Simulation summary

When LaTe2S (#141) is calculated with r²SCAN+rVV10, the V/N is 28.7 Å^3/atom.

When ZrSc4N4 (#87) is calculated with phonons alone in r²SCAN, at 300 K, the electron λ_mfp (300 K, r2SCAN, any SOC correction applied) is 8.7 nm and the intrinsic (phonon-limited) resistivity ρe-ph at room temperature (r²SCAN plus SOC correction, if any) is 27.09 uOhm cm.